Relaxed structures from a DFT study of ZrN (Fm-3m); in biaxial tension in (111)

They can include metastable forms, forms that only their symmetry keeps from distorting, and reference structures, such as a clean host or a free molecule. Many lattices were held, and may come from another functional.

The crystal (ZrN), relaxed in r2SCAN with its biaxial tensile strain held at 0.8% and its other strains free:
{"group": "R-3m", "cell": {"a": 3.269, "c": 7.891}, "sites": [["N", "3b", 0, 0, 0.5], ["Zr", "3a", 0, 0, 0]]}

The crystal (ZrN), relaxed in r2SCAN with its biaxial tensile strain held at 2% and its other strains free:
{"group": "R-3m", "cell": {"a": 3.308, "c": 7.816}, "sites": [["N", "3b", 0, 0, 0.5], ["Zr", "3a", 0, 0, 0]]}

The crystal (ZrN), relaxed in r2SCAN with its biaxial tensile strain held at 4% and its other strains free:
{"group": "R-3m", "cell": {"a": 3.373, "c": 7.703}, "sites": [["N", "3b", 0, 0, 0.5], ["Zr", "3a", 0, 0, 0]]}

The crystal (ZrN), relaxed in r2SCAN with its biaxial tensile strain held at 6% and its other strains free:
{"group": "R-3m", "cell": {"a": 3.437, "c": 7.601}, "sites": [["N", "3b", 0, 0, 0.5], ["Zr", "3a", 0, 0, 0]]}

The crystal (ZrN), relaxed in r2SCAN with its biaxial tensile strain held at 8% and its other strains free:
{"group": "R-3m", "cell": {"a": 3.502, "c": 7.501}, "sites": [["N", "3b", 0, 0, 0.5], ["Zr", "3a", 0, 0, 0]]}

The crystal (ZrN), relaxed in r2SCAN with its biaxial tensile strain held at 10% and its other strains free:
{"group": "R-3m", "cell": {"a": 3.567, "c": 7.403}, "sites": [["N", "3b", 0, 0, 0.5], ["Zr", "3a", 0, 0, 0]]}

The crystal (ZrN), relaxed in r2SCAN with its biaxial tensile strain held at 12% and its other strains free:
{"group": "R-3m", "cell": {"a": 3.632, "c": 7.297}, "sites": [["N", "3b", 0, 0, 0.5], ["Zr", "3a", 0, 0, 0]]}

The crystal (ZrN), relaxed in r2SCAN with its biaxial tensile strain held at 14% and its other strains free:
{"group": "R-3m", "cell": {"a": 3.697, "c": 7.185}, "sites": [["N", "3b", 0, 0, 0.5], ["Zr", "3a", 0, 0, 0]]}

The crystal (ZrN), relaxed in r2SCAN with its biaxial tensile strain held at 16% and its other strains free:
{"group": "R-3m", "cell": {"a": 3.762, "c": 7.039}, "sites": [["N", "3b", 0, 0, 0.5], ["Zr", "3a", 0, 0, 0]]}

The crystal (ZrN), relaxed in r2SCAN with its biaxial tensile strain held at 18% and its other strains free:
{"group": "R-3m", "cell": {"a": 3.827, "c": 6.829}, "sites": [["N", "3b", 0, 0, 0.5], ["Zr", "3a", 0, 0, 0]]}

The crystal (ZrN), relaxed in r2SCAN with its biaxial tensile strain held at 20% and its other strains free:
{"group": "R-3m", "cell": {"a": 3.891, "c": 5.196}, "sites": [["N", "3b", 0, 0, 0.5], ["Zr", "3a", 0, 0, 0]]}

The crystal (ZrN), relaxed in r2SCAN with its biaxial tensile strain held at 19% and its other strains free:
{"group": "R-3m", "cell": {"a": 3.859, "c": 6.644}, "sites": [["N", "3b", 0, 0, 0.5], ["Zr", "3a", 0, 0, 0]]}

The crystal (ZrN), relaxed in r2SCAN with its biaxial tensile strain held at 17.23% and its other strains free:
{"group": "R-3m", "cell": {"a": 3.802, "c": 6.915}, "sites": [["N", "3b", 0, 0, 0.5], ["Zr", "3a", 0, 0, 0]]}

The crystal (ZrN), relaxed in PBEsol with its biaxial tensile strain held at 0.8% and its other strains free:
{"group": "R-3m", "cell": {"a": 3.245, "c": 7.833}, "sites": [["N", "3b", 0, 0, 0.5], ["Zr", "3a", 0, 0, 0]]}

The crystal (ZrN), relaxed in PBEsol with its biaxial tensile strain held at 2% and its other strains free:
{"group": "R-3m", "cell": {"a": 3.284, "c": 7.754}, "sites": [["N", "3b", 0, 0, 0.5], ["Zr", "3a", 0, 0, 0]]}

The crystal (ZrN), relaxed in PBEsol with its biaxial tensile strain held at 4% and its other strains free:
{"group": "R-3m", "cell": {"a": 3.348, "c": 7.637}, "sites": [["N", "3b", 0, 0, 0.5], ["Zr", "3a", 0, 0, 0]]}

The crystal (ZrN), relaxed in PBEsol with its biaxial tensile strain held at 6% and its other strains free:
{"group": "R-3m", "cell": {"a": 3.413, "c": 7.53}, "sites": [["N", "3b", 0, 0, 0.5], ["Zr", "3a", 0, 0, 0]]}

The crystal (ZrN), relaxed in PBEsol with its biaxial tensile strain held at 8% and its other strains free:
{"group": "R-3m", "cell": {"a": 3.477, "c": 7.425}, "sites": [["N", "3b", 0, 0, 0.5], ["Zr", "3a", 0, 0, 0]]}

The crystal (ZrN), relaxed in PBEsol with its biaxial tensile strain held at 10% and its other strains free:
{"group": "R-3m", "cell": {"a": 3.542, "c": 7.319}, "sites": [["N", "3b", 0, 0, 0.5], ["Zr", "3a", 0, 0, 0]]}

The crystal (ZrN), relaxed in PBEsol with its biaxial tensile strain held at 12% and its other strains free:
{"group": "R-3m", "cell": {"a": 3.606, "c": 7.208}, "sites": [["N", "3b", 0, 0, 0.5], ["Zr", "3a", 0, 0, 0]]}

The crystal (ZrN), relaxed in PBEsol with its biaxial tensile strain held at 14% and its other strains free:
{"group": "R-3m", "cell": {"a": 3.67, "c": 7.082}, "sites": [["N", "3b", 0, 0, 0.5], ["Zr", "3a", 0, 0, 0]]}

The crystal (ZrN), relaxed in PBEsol with its biaxial tensile strain held at 16% and its other strains free:
{"group": "R-3m", "cell": {"a": 3.735, "c": 6.927}, "sites": [["N", "3b", 0, 0, 0.5], ["Zr", "3a", 0, 0, 0]]}

The crystal (ZrN), relaxed in PBEsol with its biaxial tensile strain held at 18% and its other strains free:
{"group": "R-3m", "cell": {"a": 3.799, "c": 6.701}, "sites": [["N", "3b", 0, 0, 0.5], ["Zr", "3a", 0, 0, 0]]}

The crystal (ZrN), relaxed in PBEsol with its biaxial tensile strain held at 20% and its other strains free:
{"group": "R-3m", "cell": {"a": 3.864, "c": 5.162}, "sites": [["N", "3b", 0, 0, 0.5], ["Zr", "3a", 0, 0, 0]]}

The crystal (ZrN), relaxed in PBEsol with its biaxial tensile strain held at 19% and its other strains free:
{"group": "R-3m", "cell": {"a": 3.831, "c": 6.442}, "sites": [["N", "3b", 0, 0, 0.5], ["Zr", "3a", 0, 0, 0]]}

The crystal (ZrN), relaxed in PBEsol with its biaxial tensile strain held at 18.5% and its other strains free:
{"group": "R-3m", "cell": {"a": 3.815, "c": 6.593}, "sites": [["N", "3b", 0, 0, 0.5], ["Zr", "3a", 0, 0, 0]]}

The crystal (ZrN), relaxed in PBEsol with its biaxial tensile strain held at 17.03% and its other strains free:
{"group": "R-3m", "cell": {"a": 3.768, "c": 6.818}, "sites": [["N", "3b", 0, 0, 0.5], ["Zr", "3a", 0, 0, 0]]}

The crystal (ZrN), relaxed in RPBE with its biaxial tensile strain held at 0.8% and its other strains free:
{"group": "R-3m", "cell": {"a": 3.292, "c": 7.948}, "sites": [["N", "3b", 0, 0, 0.5], ["Zr", "3a", 0, 0, 0]]}

The crystal (ZrN), relaxed in RPBE with its biaxial tensile strain held at 2% and its other strains free:
{"group": "R-3m", "cell": {"a": 3.331, "c": 7.874}, "sites": [["N", "3b", 0, 0, 0.5], ["Zr", "3a", 0, 0, 0]]}

The crystal (ZrN), relaxed in RPBE with its biaxial tensile strain held at 4% and its other strains free:
{"group": "R-3m", "cell": {"a": 3.397, "c": 7.763}, "sites": [["N", "3b", 0, 0, 0.5], ["Zr", "3a", 0, 0, 0]]}

The crystal (ZrN), relaxed in RPBE with its biaxial tensile strain held at 6% and its other strains free:
{"group": "R-3m", "cell": {"a": 3.462, "c": 7.663}, "sites": [["N", "3b", 0, 0, 0.5], ["Zr", "3a", 0, 0, 0]]}

The crystal (ZrN), relaxed in RPBE with its biaxial tensile strain held at 8% and its other strains free:
{"group": "R-3m", "cell": {"a": 3.527, "c": 7.566}, "sites": [["N", "3b", 0, 0, 0.5], ["Zr", "3a", 0, 0, 0]]}

The crystal (ZrN), relaxed in RPBE with its biaxial tensile strain held at 10% and its other strains free:
{"group": "R-3m", "cell": {"a": 3.593, "c": 7.471}, "sites": [["N", "3b", 0, 0, 0.5], ["Zr", "3a", 0, 0, 0]]}

The crystal (ZrN), relaxed in RPBE with its biaxial tensile strain held at 12% and its other strains free:
{"group": "R-3m", "cell": {"a": 3.658, "c": 7.369}, "sites": [["N", "3b", 0, 0, 0.5], ["Zr", "3a", 0, 0, 0]]}

The crystal (ZrN), relaxed in RPBE with its biaxial tensile strain held at 14% and its other strains free:
{"group": "R-3m", "cell": {"a": 3.723, "c": 7.264}, "sites": [["N", "3b", 0, 0, 0.5], ["Zr", "3a", 0, 0, 0]]}

The crystal (ZrN), relaxed in RPBE with its biaxial tensile strain held at 16% and its other strains free:
{"group": "R-3m", "cell": {"a": 3.789, "c": 7.128}, "sites": [["N", "3b", 0, 0, 0.5], ["Zr", "3a", 0, 0, 0]]}

The crystal (ZrN), relaxed in RPBE with its biaxial tensile strain held at 20% and its other strains free:
{"group": "R-3m", "cell": {"a": 3.919, "c": 6.504}, "sites": [["N", "3b", 0, 0, 0.5], ["Zr", "3a", 0, 0, 0]]}

The crystal (ZrN), relaxed in RPBE with its biaxial tensile strain held at 19% and its other strains free:
{"group": "R-3m", "cell": {"a": 3.887, "c": 6.797}, "sites": [["N", "3b", 0, 0, 0.5], ["Zr", "3a", 0, 0, 0]]}

The crystal (ZrN), relaxed in RPBE with its biaxial tensile strain held at 18% and its other strains free:
{"group": "R-3m", "cell": {"a": 3.854, "c": 6.935}, "sites": [["N", "3b", 0, 0, 0.5], ["Zr", "3a", 0, 0, 0]]}
